Computed values

rev-vdW-DF2 run on MoOF adsorbed on O-precovered Mo(110) with 6.2 O atoms per nm², simulation cell of 1.12 nm² in the surface plane (remark: this method missed its lab check on clean surfaces; the layer rearranges into a higher form than its reference, and a lower one may exist) finished: adsorption energy E_ads (negative = bound) = -4.79 eV, weakening of adsorption relative to the clean surface (positive if weaker) = 0.81 eV